Computed values

tetragonal Tl₂Pd (I4/mcm), Cd substituting for Pd (Cd_Pd), 1/8 substitution by PBEsol -> average DOS within approximately ±0.4 eV of the Fermi level 0.431 states/eV per atom
monoclinic CuAu₂Pd₂ (C2/m), (110) surface, 14.1 Å slab by PET-OMAD-S (machine-learned potential) -> surface energy 1.61 J m-2
rhombohedral Sn₄AgPt₂ (R3̄m), Sb substituting for Sn (Sb_Sn) (4-fold site), 1/16 substitution by r2SCAN-L -> average DOS within approximately ±0.4 eV of the Fermi level 0.368 states/eV per atom
rhombohedral Co₃CSn (R3̄m) by PBEsol -> average DOS within approximately ±0.4 eV of the Fermi level 0.854 states/eV per atom, spin polarisation in the vicinity of the Fermi level -7.65 %, maximum site-projected spin moment 0.462 μB
AgInTeS (I212121) by PBEsol (remark: doubtful: the gap is so narrow that the bands may be inverted) -> directionally averaged hole effective mass (harmonic mean) 0.118 m_e
hexagonal Bi₂GaHf₆ (P6̄2m) by r2SCAN -> average DOS within approximately ±0.2 eV of the Fermi level 0.312 states/eV per atom
tetragonal CoRh₉Cr₂ (P4/mmm) by PBEsol -> average DOS within approximately ±0.4 eV of the Fermi level 1.164 states/eV per atom, spin polarisation in the vicinity of the Fermi level 8.27 %, maximum site-projected spin moment 1.550 μB
monoclinic MoLi₂OF₅ (Cm), neutral Mo on the Li site (Mo_Li), supercell size: 27 atoms by r2SCAN -> mean radial shift ⟨Δr⟩ of the defect's first neighbours (negative if inward) -0.003 Å, displacement d_max of the most displaced host atom 0.248 Å
SrRuNiO6 (P312), Mn substituting for Ru, 12.5% Mn by PBEsol+DMFT -> maximum PM-phase persistent d-shell moment 2.694 μB, largest instantaneous d-shell magnetic moment 2.969 μB
orthorhombic Y₄CaSrO₈ (Amm2) by PBEsol -> transverse wave speed cT in a polycrystalline solid 3.152 km/s, Debye characteristic temperature from elastic data 434.1 K
orthorhombic Cu₃InO₂ (Ibam) by LDA -> average DOS within approximately ±0.4 eV of the Fermi level 0.139 states/eV per atom
tetragonal PtZr₂Si₂ (P4/mbm), (100) surface, 6.3 Å slab by HSE06 -> computed electronic band gap 0.29 eV
D024 Pd₃Ti by r2SCAN -> a-axis length 5.508 Å, lattice constant c 8.985 Å [expt.: a = 5.49 Å (hP16)]
hexagonal SnZrScC (P6̄m2), neutral Sn self-interstitial (Snᵢ), supercell size: 32 atoms by LDA -> average DOS within approximately ±0.4 eV of the Fermi level 0.357 states/eV per atom
AuCu2Zn (Pmmm), (110) surface, 17.4 Å film by PBEsol -> average DOS within approximately ±0.2 eV of the Fermi level 0.300 states/eV per atom
monoclinic ordered In₀.₇₅Ga₀.₂₅S (Pm), Te substituting for S (Te_S) (site 4 of 4), 1/16 substitution by HSE06 -> a-axis length 5.139 Å, lattice parameter b 3.899 Å, lattice constant c 10.30 Å, average distance from the dopant site to its 3 nearest neighbors 2.736 Å, relative change in volume per atom 3.171 %
hexagonal GaZr₄PN₂ (P6̄m2) by PBEsol -> bulk modulus B0 170 GPa
Bi₃Mn₂, (0001) surface slab, ~9 Å thick by HSE06 -> work function 3.82 eV
ZrTiN (C2/m), neutral N vacancy, 36-atom cell, from the pure elements by PBEsol -> defect formation energy 4.51 eV
tetragonal ordered Li₂S₀.₅Se₀.₅ (P4/mmm), (101) surface, 16.7 Å slab by LDA (remark: doubtful: it includes the strain energy of another functional's geometry) -> surface energy 0.41 J m-2
monoclinic Y₈MgS₄ (C2/m), neutral Mg on the Y site (Mg_Y) (site 1 of 2), supercell size: 26 atoms by r2SCAN -> mean radial shift ⟨Δr⟩ of the defect's first neighbours (negative if inward) -0.011 Å, displacement d_max of the most displaced host atom 0.071 Å
cubic MnTi₄Se₈ (F4̄3m), (001) surface, 10.4 Å slab by r2SCAN (remark: doubtful) -> work function 5.12 eV
tetragonal Sr₂SiO₄ (strontium orthosilicate) (I4/mmm) by HSE06 -> computed electronic band gap 5.83 eV
monoclinic Ga₂SSe₂ (Cm), (010) surface, 5.6 Å slab by HSE12s -> computed minimum vertical band gap 2.766 eV